1. dissociative electron ionisation of an isolated RhF(CO)3 molecule giving neutral Rh(CO)3, F⁺ and 2 outgoing electrons: PBE0-D3(BJ)//ωB97X-D3(BJ) (remark: not checked against measurements) thermochemical threshold energy at 0 K 21.57 eV
2. gas-phase electron-impact dissociative ionization e + TaCl3Br2 → TaCl2Br2⁺ + Cl + 2e: r²SCAN-D4//ωB97X-D3(BJ) (remark: not checked against measurements) thermochemical threshold energy at 0 K 10.61 eV
3. gas-phase dissociative electron attachment e⁻ + Sn(vinyl)2 → Sn(vinyl) + C2H3⁻: r²SCAN-D4//ωB97X-D3(BJ) (remark: not checked against measurements) thermochemical threshold energy at 0 K 2.13 eV
4. gas-phase dissociative ionization e⁻ + SnCl3(NMe2) → SnCl3⁺ + NMe2 + 2 e⁻: B2GP-PLYP-D3(BJ)//ωB97X-D3(BJ) (remark: not checked against measurements) thermochemical threshold energy at 0 K 11.21 eV
5. gas-phase dissociative ionization e⁻ + Mg(NH2)(OtBu) → Mg(NH2)⁺ + OtBu + 2 e⁻: ωB97M-V//ωB97X-D3(BJ) (remark: not checked against measurements) thermochemical threshold energy at 0 K 11.22 eV
6. gas-phase dissociative electron attachment e⁻ + GaMe2Cl → GaMeCl + CH3⁻: r²SCAN-D4//ωB97X-D3(BJ) (remark: not checked against measurements) thermochemical threshold energy at 0 K 3.07 eV
7. the gas-phase dissociative ionization e⁻ + InH2(SiMe3) → InH2 + SiMe3⁺ + 2 e⁻: PBE0-D3(BJ)//ωB97X-D3(BJ) (remark: not checked against measurements) thermochemical threshold energy at 0 K 8.82 eV
8. gas-phase ion-pair formation e⁻ + GaMe2(NC4H8) → GaMe2⁻ + NC4H8⁺ (rearranged) + e⁻, ligand: pyrrolidino: B2GP-PLYP-D3(BJ)//ωB97X-D3(BJ) (remark: not checked against measurements) thermochemical threshold energy at 0 K 7.70 eV
9. the gas-phase dissociative electron attachment e⁻ + SiH2FBr → SiH2F + Br⁻: PBE0-D3(BJ)//ωB97X-D3(BJ) (remark: not checked against measurements) thermochemical threshold energy at 0 K 0.80 eV
10. gas-phase dissociative electron attachment e⁻ + CF3C≡CF → C3F3⁻ + F, parent molecule: tetrafluoropropyne: B2GP-PLYP-D3(BJ)//ωB97X-D3(BJ) (remark: not checked against measurements) thermochemical threshold energy at 0 K 2.87 eV
11. the gas-phase dissociative electron attachment e⁻ + TMDSO → CH3SiHOSiH(CH3)2⁻ + CH3, parent molecule: 1,1,3,3-tetramethyldisiloxane: B2GP-PLYP-D3(BJ)//ωB97X-D3(BJ) (remark: not checked against measurements) thermochemical threshold energy at 0 K 2.83 eV
12. gas-phase dissociative ionization e⁻ + ZrF2(NMe2)2 → ZrF2(NMe2) + NMe2⁺ + 2 e⁻: B2GP-PLYP-D3(BJ)//ωB97X-D3(BJ) (remark: not checked against measurements; a ground state's spin is unsure; the ion is taken intact, though it has a lower isomer) thermochemical threshold energy at 0 K 12.65 eV
13. gas-phase DEA reaction CH2(SiH3)2 + e⁻ → SiH3CH2SiH2⁻ + H, parent molecule: 1,3-disilapropane: CCSD(T)//ωB97X-D3(BJ) (remark: not checked against measurements) thermochemical threshold energy at 0 K 2.46 eV
14. gas-phase ion-pair formation e⁻ + GeH3(NEtMe) → GeH3⁻ + NEtMe⁺ (rearranged) + e⁻: B2GP-PLYP-D3(BJ)//ωB97X-D3(BJ) (remark: not checked against measurements) thermochemical threshold energy at 0 K 6.68 eV
15. the gas-phase dissociative ionization e⁻ + MoO2FCl → MoO2Cl⁺ + F + 2 e⁻: r²SCAN-D4//ωB97X-D3(BJ) (remark: not checked against measurements) thermochemical threshold energy at 0 K 14.96 eV
16. gas-phase dissociative electron attachment e⁻ + CH2SiMe3 → CH3Si(CH2)CH3⁻ + CH3, parent molecule: trimethylsilylmethyl radical: CCSD(T)//ωB97X-D3(BJ) (remark: not checked against measurements) thermochemical threshold energy at 0 K 2.39 eV
17. gas-phase DEA reaction ReF2 + e⁻ → ReF⁻ + F: r²SCAN-D4//ωB97X-D3(BJ) (remark: not checked against measurements) thermochemical threshold energy at 0 K 4.45 eV
18. gas-phase dissociative ionization e⁻ + SiH3(NHMe) → SiH3⁺ + NHMe + 2 e⁻: r²SCAN-D4//ωB97X-D3(BJ) (remark: not checked against measurements) thermochemical threshold energy at 0 K 12.07 eV
19. the gas-phase dissociative electron attachment e⁻ + AlCl3(py) → AlCl2(py)⁻ (as loosely held pieces) + Cl, py: pyridine: B2GP-PLYP-D3(BJ)//ωB97X-D3(BJ) (remark: not checked against measurements; a ground state's spin is unsure) thermochemical threshold energy at 0 K 4.05 eV
20. gas-phase dissociative ionization e⁻ + Hf(NMe2)(OH)2 → Hf(OH)2 + NMe2⁺ + 2 e⁻: CCSD(T)//ωB97X-D3(BJ) (remark: not checked against measurements; a ground state's spin is unsure; the ion is taken intact, though it has a lower isomer) thermochemical threshold energy at 0 K 12.64 eV
21. electron-induced cleavage of a free Co(CO)2(NO)(N2) molecule into neutral Co(CO)(NO)(N2), the CO⁺ fragment ion and 2 outgoing electrons: PBE0-D3(BJ)//ωB97X-D3(BJ) (remark: not checked against measurements) thermochemical threshold energy at 0 K 15.35 eV
22. gas-phase dissociative electron attachment e⁻ + WCpH → WCp + H⁻: CCSD(T)//ωB97X-D3(BJ) (remark: not checked against measurements; a ground state's spin is unsure; a structure keeps a stray imaginary mode) thermochemical threshold energy at 0 K 2.80 eV
23. gas-phase electron-impact dissociative ionization e + CaH2 → CaH⁺ + H + 2e: CCSD(T)//ωB97X-D3(BJ) (remark: not checked against measurements) thermochemical threshold energy at 0 K 8.26 eV
24. gas-phase dissociative attachment (e + Ir(PF3) → PF3 + Ir⁻): CCSD(T)//ωB97X-D3(BJ) (remark: not checked against measurements) thermochemical threshold energy at 0 K 1.01 eV
25. gas-phase DEA reaction CoF2Cl + e⁻ → CoFCl⁻ + F: CCSD(T)//ωB97X-D3(BJ) (remark: not checked against measurements; spin-contaminated) thermochemical threshold energy at 0 K 0.84 eV
26. the gas-phase ion-pair formation e⁻ + PH2(SiH3) → PH2⁻ + SiH3⁺ + e⁻: PBE0-D3(BJ)//ωB97X-D3(BJ) (remark: not checked against measurements) thermochemical threshold energy at 0 K 10.03 eV
27. gas-phase ion-pair formation e⁻ + SiMe2I → SiMeI⁺ + CH3⁻ + e⁻: ωB97M-V//ωB97X-D3(BJ) (remark: not checked against measurements) thermochemical threshold energy at 0 K 10.57 eV
28. gas-phase ion-pair formation e⁻ + SbH2(NMe2) → SbH2⁻ + NMe2⁺ + e⁻: CCSD(T)//ωB97X-D3(BJ) (remark: not checked against measurements; a ground state's spin is unsure; the ion is taken intact, though it has a lower isomer) thermochemical threshold energy at 0 K 9.69 eV
29. gas-phase DI process [CuF]2 + e⁻ → CuF + CuF⁺ + 2 e⁻: CCSD(T)//ωB97X-D3(BJ) (remark: not checked against measurements) thermochemical threshold energy at 0 K 12.51 eV
30. the gas-phase ion-pair formation e⁻ + Hf(OEt) → Hf⁺ + OEt⁻ + e⁻: r²SCAN-D4//ωB97X-D3(BJ) (remark: not checked against measurements; an atom's spin-orbit lowering may be too small) thermochemical threshold energy at 0 K 10.15 eV
31. electron-induced heterolysis CoF2(OH) → CoF2⁺ + OH⁻ in the gas phase: r²SCAN-D4//ωB97X-D3(BJ) (remark: not checked against measurements) thermochemical threshold energy at 0 K 11.63 eV
32. gas-phase ion-pair formation e⁻ + GaMe(NMe2)2 → Ga(NMe2)2⁺ + CH3⁻ + e⁻: PBE0-D3(BJ)//ωB97X-D3(BJ) (remark: not checked against measurements) thermochemical threshold energy at 0 K 9.48 eV